Computed values

## Ru(EtCp)2 adsorbed on fluorinated β-Ga2O3(010), with 2.9 terminal F and 8.7 bridging F per nm², molecular adsorption, coverage 0.73 nm⁻²
r2SCAN+rVV10 results
remark: the surface is metastable, as it has a lower form; a bond of the surface opens
shortest bond from adsorbate Ru to surface Ga: 2.61 Å
largest change in Ru-C bond length on adsorption: 0.051 Å
largest change in C-C bond length on adsorption: -0.015 Å